DFT results

Compound; Space group; System; Method; Remark; Result
Al₂CoFe; Fm3̄m, No. 225; at 5 GPa; LDA; -; "density of states within about 0.2 eV of the Fermi level 0.872 states/eV per atom; mean Fermi velocity 3.007 10⁵ m/s"
TiScY; I4mm, No. 107; lattice fixed to that of YScZr; GGA-PBEsol; -; "density of states within about 0.2 eV of the Fermi level 1.842 states/eV per atom; mean Fermi velocity 1.917 10⁵ m/s; Drude plasma energy (mean over directions) 3.023 eV; Drude plasma energy (in the basal plane) 3.346 eV; Drude plasma energy (along c) 2.243 eV; resistivity times mean free path, ρλ (mean over directions) 12.55 10⁻¹⁶ Ω m²"
Mn₃CrHf₂; R3̄m, No. 166; +1.5% [11̄00] uniaxial strain, lateral dimensions fixed; r²SCAN; doubtful; "density of states within about 0.2 eV of the Fermi level 0.647 states/eV per atom; spin polarisation near the Fermi level 0.83 %; largest spin moment on one atom 2.841 μB; energy relative to the unstrained cell 2.498 meV/atom; uniaxial stress, positive in tension 3.146 GPa"
CdZnGe₂Bi₄; I4̄, No. 82; -; LDA; -; "density of states within about 0.2 eV of the Fermi level 0.146 states/eV per atom; shear modulus (Hill average) 18.23 GPa; Young's modulus (Hill average) 48.22 GPa; elastic constant C11 61.64 GPa; elastic constant C12 37.82 GPa; elastic constant C13 37.02 GPa"